Simulation summary

aminated monoclinic HfO2(001), with 3.8 bridging NH2 and 3.8 bridging OH per nm², bis(ethylcyclopentadienyl)ruthenium adsorbed, 1.06 nm² cell | rev-vdW-DF2//r2SCAN+rVV10 (remark: not checked against measurements; crowded by its periodic images; the slab has a lower form) | molecular adsorption energy, E(surface + molecule) − E(surface) − E(molecule): -0.81 eV
uncovered cubic TaN(100) in a distorted form, MoO2Cl2 adsorbed on a full inhibitor layer of pyridine (bound by pyridine → C5H4N* + ½ H2; 5.2 per nm²), less one molecule per cell,, 1.54 nm² cell | optB88-vdW//r2SCAN+rVV10 (remark: not checked against measurements; its electronic state is in doubt; the ideal slab's distortion is peculiar to this cell) | molecular adsorption energy, E(surface + molecule) − E(surface) − E(molecule): -3.31 eV
Cu (111), bare, H2O adsorbed on a full inhibitor layer of 1,3-dimethylimidazol-2-ylidene (bound by IMe → C5H7N2* + ½ H2; 3.4 per nm²), 1.48 nm² cell | r2SCAN+rVV10 (remark: this method missed its lab check on layers' densities and losses) | molecular adsorption energy, E(surface + molecule) − E(surface) − E(molecule): -0.48 eV
bare a-Al₂O₃, bis(ethylcyclopentadienyl)ruthenium adsorbed on a full inhibitor layer of aniline (bound by aniline → C6H6N* + H*; 2.7 per nm²), less one molecule per cell,, 1.11 nm² cell | rev-vdW-DF2//r2SCAN+rVV10 (remark: not checked against measurements; crowded by its periodic images; one patch of a glass that a learned potential made) | molecular adsorption energy, E(surface + molecule) − E(surface) − E(molecule): -1.16 eV
hydroxylated wurtzite ZnO(0001), with 5.6 bridging OH per nm², MoCl5 adsorbed on a full inhibitor layer of (dimethylamino)trimethylsilane (bound by SiMe3(NMe2) + H* → SiC3H9* + C2H7N; 2.8 per nm²), less one molecule per cell,, 1.44 nm² cell | r2SCAN+rVV10 (remark: not checked against measurements; includes a rearrangement of the surface; the polar slab has an unscreened field) | molecular adsorption energy, E(surface + molecule) − E(surface) − E(molecule): -4.09 eV
hydroxylated m-ZrO₂(-111), bridging OH coverage 4.5 nm⁻², H2 adsorbed on a full inhibitor layer of ethanol (bound by EtOH + OH* → C2H5O* + H2O; 4.5 per nm²), 1.33 nm² cell | optB88-vdW//r2SCAN+rVV10 (remark: r2SCAN+rVV10 missed its lab check on layers' densities and losses) | molecular adsorption energy, E(surface + molecule) − E(surface) − E(molecule): -0.14 eV
W (110), bare, bis(cyclopentadienyl)dihydridomolybdenum adsorbed on a full inhibitor layer of aniline (bound by aniline → C6H6N* + ½ H2; 2.7 per nm²), less one molecule per cell,, 1.48 nm² cell | optB88-vdW//r2SCAN+rVV10 (remark: not checked against measurements) | molecular adsorption energy, E(surface + molecule) − E(surface) − E(molecule): -1.56 eV
Mo (110), bare, MoO2Cl2 adsorbed on a full inhibitor layer of butanethiol (bound by BuSH → C4H9S* + ½ H2; 5.9 per nm²), less one molecule per cell,, 1.54 nm² cell | r2SCAN+rVV10 (remark: not checked against measurements; it binds more strongly between the inhibitors; the adsorbed precursor is ionized, so this holds only at about one per cell) | molecular adsorption energy, E(surface + molecule) − E(surface) − E(molecule): -1.08 eV
amorphous TiO₂ (OH density 4.1 nm⁻²) bearing the surface product of Mo(C₆H₆)₂ → Mo(C₆H₆)* + C₆H₆, H2 adsorbed, 1.46 nm² cell | r2SCAN+rVV10 (remark: not checked against measurements; one patch of a glass that a learned potential made; the precursor's own reaction is doubtful) | molecular adsorption energy, E(surface + molecule) − E(surface) − E(molecule): -0.49 eV
pristine TiN(100), MoCl5 adsorbed on a full inhibitor layer of benzenethiol (bound by PhSH → C6H5S* + ½ H2; 2.8 per nm²), 1.78 nm² cell | optB88-vdW//r2SCAN+rVV10 (remark: not checked against measurements) | molecular adsorption energy, E(surface + molecule) − E(surface) − E(molecule): -2.78 eV
amorphous SiO2 with 4.1 Si-CH3 per nm², (1-ethyl-1,4-cyclohexadiene)(ethylbenzene)ruthenium adsorbed, 1.45 nm² cell | optB88-vdW//r2SCAN+rVV10 (remark: not checked against measurements; one patch of a glass that a learned potential made; the slab may have a lower form) | molecular adsorption energy, E(surface + molecule) − E(surface) − E(molecule): -1.00 eV
amorphous Ta2O5 with 4.7 OH per nm², MoCl5 adsorbed on a full inhibitor layer of trimethoxy(propyl)silane (bound by Si(nPr)(OMe)3 + H* → SiC5H13O2* + CH4O; 1.6 per nm²), less one molecule per cell,, 1.27 nm² cell | r2SCAN+rVV10 (remark: not checked against measurements; one patch of a glass that a learned potential made; the slab has a lower form) | molecular adsorption energy, E(surface + molecule) − E(surface) − E(molecule): -1.40 eV
bare Rh(111), bis(ethylcyclopentadienyl)ruthenium adsorbed on a full inhibitor layer of aniline (bound by aniline → C6H6N* + ½ H2; 3.0 per nm²), less one molecule per cell,, 0.99 nm² cell | optB88-vdW//r2SCAN+rVV10 (remark: not checked against measurements; its electronic state is in doubt; r2SCAN+rVV10's magnetism here may be an artefact) | molecular adsorption energy, E(surface + molecule) − E(surface) − E(molecule): -1.23 eV
bare Co(0001), (1-ethyl-1,4-cyclohexadiene)(ethylbenzene)ruthenium adsorbed, 1.47 nm² cell | r2SCAN+rVV10 (remark: the adsorbed molecule has a nearly broken bond) | molecular adsorption energy, E(surface + molecule) − E(surface) − E(molecule): -2.25 eV
β-Si3N4(0001) with 6.0 OH and 6.0 NH per nm², carrying the product of O-H* + Mo(PhEt)2 → O-Mo(PhEt)(PhEt·H)*, H2 adsorbed, 1.50 nm² cell | rev-vdW-DF2//r2SCAN+rVV10 (remark: not checked against measurements; the reference surface relaxed to a lower form; the slab has a lower form) | molecular adsorption energy, E(surface + molecule) − E(surface) − E(molecule): -0.08 eV
Ru (0001), bare, bis(ethylcyclopentadienyl)ruthenium adsorbed on a full inhibitor layer of butyl(dimethylamino)dimethylsilane (bound by SiMe2(nBu)(NMe2) → SiC8H20N* + ½ H2; 1.9 per nm²), 1.57 nm² cell | r2SCAN+rVV10 (remark: not checked against measurements) | molecular adsorption energy, E(surface + molecule) − E(surface) − E(molecule): -0.79 eV
Si₀.₅Ge₀.₅(100) carrying OH on the Si and H on the Ge of each dimer, alternately on either side of the row, bis(ethylcyclopentadienyl)ruthenium adsorbed, 1.22 nm² cell | optB88-vdW//r2SCAN+rVV10 (remark: not checked against measurements; one random arrangement of the alloy) | molecular adsorption energy, E(surface + molecule) − E(surface) − E(molecule): -1.15 eV
hydroxylated rutile SnO2(110), with 4.7 terminal OH and 4.7 bridging OH per nm², tricarbonyl(2,3-dimethylbutadiene)ruthenium adsorbed, 1.29 nm² cell | HSE06-D3(BJ)//r2SCAN+rVV10 (remark: not checked against measurements; sensitive to the slab's thickness) | molecular adsorption energy, E(surface + molecule) − E(surface) − E(molecule): -0.71 eV
Ta (110), bare, tricarbonyl(trimethylenemethane)ruthenium adsorbed, 1.23 nm² cell | r2SCAN+rVV10 (remark: the adsorbed molecule has a nearly broken bond) | molecular adsorption energy, E(surface + molecule) − E(surface) − E(molecule): -8.27 eV
Pt (111), bare, H2O adsorbed on a full inhibitor layer of acetic acid (bound by AcOH → C2H3O2* + ½ H2; 7.2 per nm²), 1.67 nm² cell | rev-vdW-DF2//r2SCAN+rVV10 (remark: r2SCAN+rVV10 missed its lab check on layers' densities and losses; includes a rearrangement of the surface) | molecular adsorption energy, E(surface + molecule) − E(surface) − E(molecule): -0.51 eV
disordered RuO2 layer on Ru(0001), with 3.8 OH per nm² (a model of ruthenium's native oxide), H2 adsorbed on a full inhibitor layer of butanethiol (bound by BuSH + OH* → C4H9S* + H2O; 3.8 per nm²), 1.57 nm² cell | rev-vdW-DF2//r2SCAN+rVV10 (remark: r2SCAN+rVV10 missed its lab check on layers' densities and losses; a structure isn't fully relaxed; its electronic state is in doubt; one patch of a glass that a learned potential made) | molecular adsorption energy, E(surface + molecule) − E(surface) − E(molecule): -0.27 eV
a-InGaZnO₄ (6.9 OH/nm²), tricarbonyl(trimethylenemethane)ruthenium adsorbed on a full inhibitor layer of aniline (bound by aniline + OH* → C6H6N* + H2O; 4.3 per nm²), 1.16 nm² cell | rev-vdW-DF2//r2SCAN+rVV10 (remark: not checked against measurements; one patch of a glass that a learned potential made; the slab has a lower form) | molecular adsorption energy, E(surface + molecule) − E(surface) − E(molecule): -0.45 eV
OH-terminated wz-CoO(0001), 5.7 bridge-bonded OH per nm², a model for cobalt's native oxide, MoO2Cl2 adsorbed on a full inhibitor layer of acetylacetone (enol) (bound by Hacac + OH* → C5H7O2* + H2O; 2.8 per nm²), 1.40 nm² cell | optB88-vdW//r2SCAN+rVV10 (remark: not checked against measurements; includes a rearrangement of the surface; this method nearly closes the oxide's gap) | molecular adsorption energy, E(surface + molecule) − E(surface) − E(molecule): -2.54 eV